Computed values

harmonic transition-state theory on rev-vdW-DF2 gives the reaction HCHO* → HCO* + H* on Ru(0001) precovered with 2.9 TMM per nm² (1.02 nm² cell, tmm: trimethylenemethane) (remark: this method missed its lab check on clean surfaces' barriers; any barrier to entering the layer is left out) a log10 of the probability of reaction per impinging gas molecule at 300 °C, provided the layer does not block it of 0.0.

r²SCAN gives an O atom (bonded to 1 In and 2 Ga; to 2 In and 2 Ga without the defect; 1.73 Å from the defect) at interstitial H (charge +1; as a hydroxyl; nearest metals In at 2.4 Å, In at 2.6 Å, In at 2.7 Å, Ga at 2.8 Å and Ga at 2.8 Å) in amorphous InGaZnO_x (In/Ga/Zn molar ratio 4/1/1) (remark: not checked against measurements; a learned potential made the glass; includes a lasting rearrangement of the glass; without the cell's charged background, about 0.2 eV higher per unit of positive charge; with the core hole its sign may differ) an initial-state O 1s core-level binding energy shift relative to the O average in the defect-free film of 0.35 eV and an initial-state ΔBE(O 1s) vs. the same atom without the defect of -0.22 eV.

r²SCAN predicts that Sn at an interstitial site (Snᵢ) in TaN [P6̄2m, #189] (remark: not checked against measurements; may not be converged with the cell's size; it pushes an atom of N off its site) has a solution energy of Sn relative to bulk Sn of 11.65 eV.

HSE06 on r²SCAN geometries predicts that one additional W atom in an amorphous borosilicate network with four B atoms per 15 Si atoms (lowest-energy site per supercell, averaged over supercells) (remark: not checked against measurements; the glass is a bond-switching model) has a (+2/+3) defect level above the top of the valence band of 1.16 eV, a (+1/+2) defect level above the top of the valence band of 2.79 eV and a (0/+1) defect level above the top of the valence band of 3.54 eV.

HSE06 on r²SCAN geometries predicts that MgAl₂O₄ [Fd3̄m, #227] (spinel, [110] tension, all other stress components relaxed) (remark: past the first instability in r2SCAN; on a coarse k-mesh that may miss the band edges) has a band-gap energy at the highest point of the r2SCAN stress–strain curve of 4.87 eV.

LAK on r²SCAN geometries gives a Ga atom (bonded to 4 O; 3.20 Å from the defect) at an O vacancy holding one H (charge -1; as H on metal; the missing O was bonded to 3 Ga; nearest metals Ga at 1.6 Å, Ga at 1.9 Å, Ga at 2.1 Å, Ga at 3.2 Å and Ga at 3.4 Å) in am-Ga₂O₃ (remark: such values missed their lab check; a learned potential made the glass; metals trap two of the electrons) a ⁷¹Ga quadrupole coupling C_Q (eQV_zz/h) of 11.3 MHz.

r²SCAN predicts that Ti-substituted Hf site at the (011) twin boundary of monoclinic-phase HfO₂ (Hf-site substitution at 2.2 Å from the boundary plane, charge 0, 1.13 nm² per solute atom) (remark: not checked against measurements) has a segregation energy relative to a substitutional site in bulk HfO₂ (negative = favorable segregation) of 0.11 eV.

r²SCAN gives a defect pair of Sc incorporated on the Hf sublattice and C incorporated on the O sublattice (ScHf–CO) in ordered Hf₀.₅Zr₀.₅O₂ [Pc, #7] (polar orthorhombic phase, Hf and Zr in alternate (001) planes, charge +2, at a 3-fold site of O, C1 symmetry, local vibrational mode: the highest of 2, mainly a stretch of O-C) a mode kinetic energy fraction on the defect C of 0.65, a squared amplitude of the normalised mass-weighted eigenvector on one O atom at a distance of 1.36 Å from the defect C of 0.32 and a squared amplitude of the normalised mass-weighted eigenvector on one O atom at a distance of 1.42 Å from the defect C of 0.02.

r²SCAN predicts that the 10 O atoms (those within 4 Å of the defect) at interstitial H (charge -1; as H on metal; nearest metals Ga at 1.6 Å, In at 2.0 Å, In at 3.3 Å, Ga at 3.4 Å and Ga at 3.5 Å) in amorphous In-Ga mixed oxide with a molar In-to-Ga ratio of 1:5 (remark: not checked against measurements; a learned potential made the glass; usually not the lowest form at this charge; without the cell's charged background, about 0.2 eV higher per unit of positive charge) has a mean O 1s binding energy shift in the initial-state approximation, relative to the same atoms without the defect of -0.07 eV.

r²SCAN predicts that ZrSi₂ [Cmcm, #63] (C49-type, c < a < b, shear on the (010) plane in the [001] direction, all other stresses relaxed) has a strain energy at 1.4% shear strain of 1.1 meV/atom, a strain energy at 3.5% shear strain of 7.0 meV/atom, a strain energy at 7% shear strain of 28.0 meV/atom, a strain energy at 10.5% shear strain of 62.3 meV/atom, a strain energy at 14% shear strain of 108.4 meV/atom and a strain energy at 15.8% shear strain of 134.8 meV/atom.

ωB97X-D3(BJ) gives gaseous MoF5(NiPr2) (name: (diisopropylamido)pentafluoromolybdenum) a Hirshfeld charge on Mo of 1.02 e, a minimum Hirshfeld charge on a single F atom of -0.26 e, a most positive fluorine Hirshfeld atomic charge of -0.21 e and a Hirshfeld charge on the diisopropylamido ligand of 0.14 e.

HSE06 predicts that a defect pair of Ti incorporated on the Al sublattice and Ca incorporated on the Al sublattice (TiAl–CaAl) in wurtzite AlN [P6₃mc, #186] (charge -1, spin 1/2, about Cs symmetry, nucleus: Ti with 4 N at 1.90 to 2.05 Å, part of the defect and with the most spin) (remark: transition-metal guests' couplings missed their lab check; much of the isotropic part may be the PAW potential's error; the orbital term is left out, and may be large) has a ⁴⁷Ti principal hyperfine coupling constant (smallest in magnitude) of 21.2 MHz, an intermediate-magnitude principal value of the ⁴⁷Ti hyperfine tensor of 21.6 MHz, a ⁴⁷Ti hyperfine matrix eigenvalue with the largest absolute value of 69.1 MHz and a core-polarization contribution to the ⁴⁷Ti isotropic hyperfine coupling of 55.3 MHz.

ωB97X-V gives a reaction intermediate of Co(CH₂CHCH₂)(CO)₃ + AlH(CH₃)₂ → CoH(CO)₃ + Al(CH₂CHCH₂)(CH₃)₂ (ligand exchange, gas phase) (spin singlet, new bonds made and old ones not yet broken, off-path) an internuclear distance R(Co–Al) of the additional bond between the two reactant fragments of 2.54 Å, an order of the additional cobalt-aluminum bond between the two reacting species from Mayer analysis of 0.43 and a Hirshfeld fragment charge (first reactant) of 0.07 e.

harmonic transition-state theory on RPBE//rev-vdW-DF2 predicts that the reaction Rh(cod)(Cp)* + O* → Rh(cyclo[CCH2CH2CHCHCH2CH2CH])(Cp)* + OH* on Rh(211) precovered with 7.9 O per nm² (1.78 nm² cell, cod: 1,5-cyclooctadiene) (remark: the surface itself rearranges; the layer rearranges into a higher form than its reference, and a lower one may exist; an adsorbate's ring lies on the surface, and has nearly left its metal; the barrier may be too high, as the path starts above the reactants' lowest state; may be too fast, as any rise to the separated fragments isn't counted) has a log10(kf/s⁻¹) at 200 °C, per site at unit coverages of 4.3, a log10(kf/s⁻¹) at 300 °C, per site at unit coverages of 6.0 and a log10(kf/s⁻¹) at 400 °C, per site at unit coverages of 7.1.

rev-vdW-DF2 gives a 2-atom Ta cluster on Si(100)-(2×1):H with one H on each dimer atom (lowest-energy configuration found, surface reaction allowed) (remark: the same calculation in r2SCAN+rVV10 missed its lab check; an atom lies within the surface; includes the cost of raising sunken adatoms to the surface; it reacts with the surface, and a lower structure may well be missing) a cluster binding energy per atom vs. separated adatoms on the surface (positive = bound) of 0.78 eV.

PBEsol gives the band of the Mo-O stretch of O bonded to Ge and Mo (one mode per cell) at the reacting site before the step MoO2Cl* → MoO2* + Cl* (earlier: MoO2Cl2 dissociates at its bond to Cl) on pristine Ge(100) in the p(2×2) asymmetric-dimer structure (lateral cell size 1.3 nm²) (remark: not checked against measurements; rough, from few k-points) an absolute IR intensity A per cell (E ∥ surface, both directions summed) of 390 km/mol.